Simulation summary

formula & symmetry & method & remark & ΔE$_f$ [eV atom⁻¹] & experiment \\
\hline
MgGeO3 & R32 & PBE+D3 & doubtful: it includes the strain energy of another functional's geometry & -2.05 & MgGeO3 (phase not stated): formation enthalpy -1208.3 kJ/mol, or -2.5046 eV/atom (298 K) \\
ordered Ta$_{0.5}$Nb$_{0.5}$WC$_2$ & P2/m, #10 & PET-OMat-S (machine-learned potential) & - & -0.17 & - \\
WTiN & Pmn2$_1$, #31 & PET-OMat-S (machine-learned potential) & - & -0.86 & - \\
Ge$_2$Bi$_2$STe$_4$ & Cm, #8 & r2SCAN & doubtful: it includes the strain energy of another functional's geometry & -0.11 & - \\
AuAg$_3$Sn$_4$ & P2/m, #10 & RPBE & - & -0.02 & - \\
AgCuSn$_2$ & Pnnm, #58 & TPSS & doubtful: it includes the strain energy of another functional's geometry & 0.04 & - \\
SnSi$_5$C$_6$ & P3m1, #156 & MACE-MPA-0+D3(BJ) (machine-learned potential) & - & -0.08 & - \\
ordered Ba$_{0.5}$Sr$_{0.5}$ZrS$_3$ & P$\bar{6}$m2, #187 & PET-OMat-S (machine-learned potential) & - & -1.70 & - \\
Ba2BiTaO6 & P4/mmm & r²SCAN+rVV10 & - & -2.66 & - \\
SnPb$_2$Se$_2$Te & P$\bar{3}$m1, #164 & PBE & - & -0.46 & - \\
ordered Hf$_{0.5}$Zr$_{0.25}$Ti$_{0.25}$Si & Pmm2, #25 & PBEsol & - & -0.57 & - \\
Pd$_2$Si & Fm$\bar{3}$m, #225 & PBEsol & - & -0.66 & Pd2Si (P-62m): formation enthalpy -240 kJ/mol (298 K) \\